r2SCAN meta-GGA gives the orthorhombic ErPd2Ge (100) surface (space group Pnma, No. 62) a vacuum work function of 3.0 eV. r2SCAN meta-GGA gives the tetragonal Pd7InGe2 (116) surface (space group I4/mmm, No. 139) a vacuum work function of 4.7 eV. DFT-LDA predicts that the β-Mn-type Mo3Al2C (210) surface has a vacuum work function of 4.6 eV. r2SCAN meta-GGA gives the monoclinic KCdGe (011) surface (space group P2_1/c, No. 14) a vacuum work function of 1.9 eV. r²SCAN+rVV10 gives the tetragonal Sc4Al2O (001) surface (space group I4/mmm, No. 139) a vacuum work function of 3.5 eV. r2SCAN meta-GGA gives the monoclinic Ti3Ta2C4 (201) surface (space group C2/m, No. 12) a vacuum work function of 3.8 eV. r2SCAN meta-GGA gives the orthorhombic ZrRhSi2 (211) surface (space group Pnma, No. 62) a vacuum work function of 4.3 eV. GGA-PBEsol predicts that the tetragonal Fe5AlSi4 (110) surface (space group P4/mmm, No. 123) (non-spin-polarized) has a vacuum work function of 5.0 eV.